Calculated properties

bixbyite In2O3 (space group Ia-3, cubic), In-site Zn neighboring In-site Si by HSE06 (remark: the host may rearrange around Si_In–Zn_In(+2)) -> (2+/+) level relative to the valence band maximum 0.36 eV, (2+/+) level's depth below the conduction band minimum 2.24 eV
tetragonal B2CS (space group I-42d, tetragonal), C-site N by r2SCAN with HSE06 band edges -> (+/0) level relative to the valence band maximum 2.15 eV, (+/0) level's depth below the conduction band minimum 0.07 eV
orthorhombic CuBSe2 (space group Pna21, orthorhombic), B-site Be by r2SCAN with HSE06 band edges -> (0/−) level relative to the valence band maximum 0.07 eV, (0/−) level's depth below the conduction band minimum 2.54 eV
RuAsP (space group Pmn21), Si on P's site by r2SCAN with HSE06 band edges -> (0/−) level relative to the valence band maximum 0.01 eV, (0/−) level's depth below the conduction band minimum 0.99 eV